With r2SCAN+rVV10, we obtain for amorphous aluminum strontium oxynitride (Al0.54Sr0.46O0.759N0.341) (remark: a learned potential made the glass) a density ρ of 3.870 g cm⁻³, an E of 99.3 GPa, a cation coordination number (mean) of 5.07, a mean bond length ⟨d⟩ of 2.278 angstrom and a formation energy of -2.55 eV per atom.
Calculations on amorphous indium tin oxide (Sn/(In+Sn) = 0.37) with r2SCAN with HSE06's shift (remark: a learned potential made the glass) yield a n (λ = 633 nm) of 2.124.
Calculations on amorphous gallium indium zinc oxide (In/(Ga+In+Zn) = 0.23, Zn/(Ga+In+Zn) = 0.22) with r2SCAN+rVV10 (remark: a learned potential made the glass) yield a density ρ of 5.711 g cm⁻³, an E of 108 GPa, a cation coordination number (mean) of 4.72, a mean bond length ⟨d⟩ of 1.980 angstrom and a formation energy of -1.87 eV per atom.
With r2SCAN with HSE06's shift, we obtain for amorphous Hf0.59Nb0.19La0.12Zr0.1Ox (remark: a learned potential made the glass) a calculated Tauc gap of 4.52 eV and a n (λ = 633 nm) of 2.135.
With r2SCAN with HSE06's shift, we obtain for amorphous Se0.42Te0.24Ge0.2Si0.14 (remark: a learned potential made the glass; this method failed a lab check: Tauc gap, between like materials) a calculated Tauc gap of 1.04 eV.
With r2SCAN with HSE06's shift, we obtain for amorphous Nb0.35Al0.33Zr0.19Si0.13Ox (remark: a learned potential made the glass) a calculated Tauc gap of 4.40 eV and a n (λ = 633 nm) of 1.928.
Calculations on amorphous Co0.58B0.35Si0.07 with DFT (r2SCAN) (remark: a learned potential made the glass) yield a density ρ of 7.490 g cm⁻³, a mean coordination number ⟨r⟩ of 11.4, a mean bond length ⟨d⟩ of 2.309 angstrom and a formation energy of -0.0692 eV per atom.
With DFT (r2SCAN), we obtain for amorphous nickel-tungsten (70 at.% Ni and 30 at.% W) (remark: a learned potential made the glass) a density ρ of 13.13 g cm⁻³, a mean coordination number ⟨r⟩ of 12.3, a mean bond length ⟨d⟩ of 2.574 angstrom and a formation energy of 0.134 eV per atom.
With DFT (r2SCAN), we obtain for amorphous Ti45Hf31W15Ta9 oxide (remark: a learned potential made the glass) a zero-frequency dielectric constant of 20.2.
Calculations on amorphous Ge40As17Se43 with r2SCAN with HSE06's shift (remark: a learned potential made the glass) yield a n (λ = 1550 nm) of 3.438.
With r2SCAN with HSE06's shift, we obtain for amorphous Se0.51Si0.29As0.2 (remark: a learned potential made the glass; this method failed a lab check: Tauc gap, between like materials) a calculated Tauc gap of 2.11 eV.
With r2SCAN with HSE06's shift, we obtain for amorphous Sb40S60 (remark: a learned potential made the glass) a n (λ = 1550 nm) of 2.716.
Calculations on amorphous SiBNH (atomic ratio Si:B:N:H = 15:41:21:23, 1.974 g/cc) with r2SCAN with HSE06's shift (remark: a learned potential made the glass; this method failed a lab check: refractive index) yield a n (λ = 633 nm) of 2.410.
Calculations on amorphous silicon strontium yttrium aluminum oxynitride (Si0.63Sr0.21Y0.09Al0.07O1.308N0.268) with r2SCAN+rVV10 (remark: a learned potential made the glass) yield a density ρ of 3.304 g cm⁻³, an E of 83.9 GPa, a cation coordination number (mean) of 4.82, a mean bond length ⟨d⟩ of 2.033 angstrom and a formation energy of -2.83 eV per atom.
With DFT (r2SCAN), we obtain for amorphous Si59B21P13Ge7 oxide (remark: a learned potential made the glass) a zero-frequency dielectric constant of 4.12.
With r2SCAN with HSE06's shift, we obtain for amorphous Sn68Ge19In13 oxide (remark: a learned potential made the glass) a n (λ = 633 nm) of 2.035.
With r2SCAN+rVV10, we obtain for amorphous La0.57Mg0.43Ox (remark: a learned potential made the glass) a density ρ of 5.385 g cm⁻³, an E of 92.9 GPa, a cation coordination number (mean) of 5.68, a mean bond length ⟨d⟩ of 2.311 angstrom and a formation energy of -3.31 eV per atom.
Calculations on amorphous Zn0.41Sn0.26Al0.25Ga0.08Ox with r2SCAN+rVV10 (remark: a learned potential made the glass) yield a density ρ of 5.355 g cm⁻³, an E of 122 GPa, a cation coordination number (mean) of 4.80, a mean bond length ⟨d⟩ of 1.961 angstrom and a formation energy of -2.09 eV per atom.
Calculations on amorphous silicon magnesium oxynitride (Si0.64Mg0.36O0.82N0.547) with DFT (r2SCAN) (remark: a learned potential made the glass) yield a calculated bandgap energy with band tails included of 3.06 eV.
With r2SCAN with HSE06's shift, we obtain for amorphous Se0.67Si0.19Ge0.14 (remark: a learned potential made the glass) a n (λ = 1550 nm) of 2.271.
With r2SCAN+rVV10, we obtain for amorphous Hf0.31Zr0.29La0.21Ti0.19Ox (remark: a learned potential made the glass) a density ρ of 6.643 g cm⁻³, an E of 126 GPa, a cation coordination number (mean) of 6.50, a mean bond length ⟨d⟩ of 2.184 angstrom and a formation energy of -3.67 eV per atom.
Calculations on amorphous Ge46As11Te43 with r2SCAN+rVV10 (remark: a learned potential made the glass) yield a density ρ of 5.455 g cm⁻³, an E of 31.8 GPa, a mean coordination number ⟨r⟩ of 3.05, a mean bond length ⟨d⟩ of 2.660 angstrom and a formation energy of 0.0779 eV per atom.
Calculations on amorphous Se0.72Ge0.17Te0.11 with r2SCAN with HSE06's shift (remark: a learned potential made the glass; this method failed a lab check: Tauc gap, between like materials) yield a calculated Tauc gap of 1.44 eV.
Calculations on amorphous Hf55Nb39La6 oxide with r2SCAN+rVV10 (remark: a learned potential made the glass) yield a density ρ of 7.299 g cm⁻³, an E of 121 GPa, a cation coordination number (mean) of 6.25, a mean bond length ⟨d⟩ of 2.091 angstrom and a formation energy of -3.37 eV per atom.